Computed values

r²SCAN+rVV10 gives the band of the bend of SiH bonded to three Si (2 modes per cell) at the reacting site before the step Si-H* + AlMe3 → Si-AlMe2* + CH4 on H–Si(100)(2×1) with one Si–H bond per dimer atom (computational cell 1.2 nm² in area) a harmonic wavenumber (intensity-weighted mean) of 619 cm-1 and a harmonic wavenumber with D in place of H of 458 cm-1.